Calculated properties

| formula | space group | experiment | theory | result |
|---|---|---|---|---|
| Hg3SbAsS3 | P21/c | - | r2SCAN+rVV10 | mercury 5d occupation number per atom 9.9; normalized first moment of the occupied Hg 5d projected density of states about the VBM -6.61 eV; antimony 5s occupation number per atom 1.8; normalized first moment of the occupied Sb 5s projected density of states about the VBM -8.44 eV; antimony 5p occupation number per atom 2.5; arsenic 4s occupation number per atom 1.9 |
| monoclinic YCuSnSe3 | P2_1/m | - | HSE06 | computed VBM–CBM gap 1.72 eV |
| PdAuSb4 | P21/c | - | r2SCAN | absorption cross section per unit volume of a small sphere in water from 400 to 700 nm 9.6 μm²/μm³; absorption cross section per unit volume of a small sphere in water from 700 to 1350 nm 3.1 μm²/μm³ |
| triclinic K3NpMo2O10 | P-1 | - | r2SCAN | electron effective mass 40.00 mₑ |
| monoclinic Li2MgUS4 | P2/m | - | r2SCAN | hole effective mass along [010] 0.61 mₑ; [101] hole mass 13 mₑ |
| monoclinic InWO4 | P2_1/c | - | HSE06 | computed VBM–CBM gap 0.73 eV |
| orthorhombic RuI2Br | Ama2 | - | r2SCAN+rVV10 | atomic volume 31.0 Å3/atom |
| SrHf4(AsO4)6 | R-3 | - | r2SCAN | average volume of strontium atoms by Bader partitioning 19.4 Å³; average volume of hafnium atoms by Bader partitioning 10.0 Å³; average volume of arsenic atoms by Bader partitioning 7.6 Å³; average volume of oxygen atoms by Bader partitioning 17.2 Å³ |
| CsSeO2Cl | P21/m | - | r2SCAN | heat of formation -1.32 eV/atom |
| rhombohedral Ba3Pt7In2 | R-3m | - | r2SCAN | real permittivity ε′ at 633 nm -2.1; absorptive part ε2 of the complex permittivity for 633 nm light 21 |
| orthorhombic Ta3WRu2 | Imma | - | r2SCAN | plasma energy ħω_p 3.42 eV; rms band velocity at the Fermi level 3.50 ×10⁵ m/s; ρλ 17.2 ×10⁻¹⁶ Ω m²; lowest Drude plasma frequency 2.85 eV; largest principal plasma frequency 3.92 eV; ρλ product along the best axis 12.5 ×10⁻¹⁶ Ω m² |
| tetragonal TlAgTe2 | P4/nmm | TlAgTe2 (phase not stated): band gap = 0.6 eV | HSE06 | computed E_gap with SO coupling 0.00 eV |
| tetragonal HgZnGeS4 | I-4 | - | r2SCAN | average QTAIM charge of Hg 0.59 e; average QTAIM charge of Zn 0.96 e; average QTAIM charge of Ge 1.42 e; average QTAIM charge of S -0.74 e |
| tetragonal La6Sn3O2 | I4/mmm | - | r2SCAN | ρλ along the worst axis 143 ×10⁻¹⁶ Ω m² |
| CsAgCmSe3 | Cmcm | - | r2SCAN+rVV10 | E_form (SOC) -1.289 eV/atom; density of states at the Fermi energy including spin-orbit interaction 0.55 per eV per atom |
| monoclinic Mg2In5Bi4 | P2/m | - | r2SCAN+rVV10 | N(EF) 0.39 per eV per atom |
| tetragonal Mg4CoZn | I4/mcm | - | r2SCAN | abs(CQ) for Co 24.8 MHz; highest-frequency Co NQR line 5.32 MHz; zz component of the Zn electric-field-gradient tensor in its principal axis system -6.45 ×10²¹ V/m²; Zn-site field-gradient asymmetry parameter 0.00; abs(CQ) for Zn 19.0 MHz; highest-frequency Zn NQR line 5.71 MHz |
| monoclinic KSb(SO4)2 | P2_1/c | - | r2SCAN | average QTAIM charge of K 0.91 e; average QTAIM charge of Sb 2.14 e; average QTAIM charge of S 4.04 e; average QTAIM charge of O -1.39 e |
| monoclinic Ca3La2Ir3O14 | C2/m | - | r2SCAN | oxygen 2p occupation number per atom 4.9; normalized first moment of the occupied O 2p projected density of states about EF -3.16 eV |
| BaSrReN3 | P63/mmc | - | r2SCAN shifted to the HSE06 gap | E_onset (direct absorption, α = 1/μm) 3.92 eV; computed energy difference ΔE (absorption onset minus band gap) 0.34 eV; E_onset (direct absorption, α = 10/μm) 4.38 eV; direct-transition absorption coefficient α(589 nm) 0.00 per μm; photovoltaic efficiency limit of a 0.5 μm film from direct optical transitions 0.2 % |
| monoclinic K2Os3VO12 | Cm | - | HSE06 | computed smallest direct band-gap energy Eg,dir 0.38 eV |
| Na2CdPdF6 | P21/c | - | r2SCAN | average QTAIM charge of Na 0.91 e; average QTAIM charge of Cd 1.49 e; average QTAIM charge of Pd 1.12 e; average QTAIM charge of F -0.74 e |
| tetragonal Bi2CmO4Br | P4/mmm | - | r2SCAN | computed smallest direct band-gap energy Eg,dir 0.64 eV |
| monoclinic Co5Al | C2/m | - | r2SCAN | ρλ along the worst axis 9.81 ×10⁻¹⁶ Ω m²; spin polarization of the current 67 % |
| Mn3Rh | I4/mmm | - | r2SCAN | manganese 3d occupation number per atom 5.5; normalized first moment of the occupied Mn 3d projected density of states about EF -3.39 eV; rhodium 4d occupation number per atom 8.5; normalized first moment of the occupied Rh 4d projected density of states about EF -2.86 eV |
| Pd7Au | Fm-3m | - | r2SCAN | second-order elastic constant C11 220 GPa; second-order elastic constant C12 159 GPa; second-order elastic constant C44 77.8 GPa |
| hexagonal Y3Mg3Pt2Cu | P-62m | - | r2SCAN | Im ε_inter at ħω = 3 eV 8.7; Im ε_inter at ħω = 5 eV 5.4 |
| CaPd8Pt4 | I4/mmm | - | r2SCAN | real permittivity ε′ at 633 nm -12; absorptive part ε2 of the complex permittivity for 633 nm light 18 |
| monoclinic KGeBrF2 | P2_1/m | - | r2SCAN | r2SCAN band gap without spin-orbit coupling 3.95 eV |
| rhombohedral TlCeIn2I6 | R3 | - | r2SCAN+U | shortest Ce–I distance 3.14 Å; shortest In–I distance 3.45 Å; shortest Tl–I distance 3.46 Å |
| rhombohedral MgGa2TiO6 | R3 | - | r2SCAN | electron effective mass 4.50 mₑ |
| monoclinic CrP2O6 | C2/c | - | r2SCAN+U shifted to the HSE06 gap | real part of the refractive index at 589 nm with the electric field 45° off the a axis 1.60; n (E ∥ b, λ = 589 nm) 1.61; refractive index at 14° from [001] at a wavelength of 589 nm 1.63 |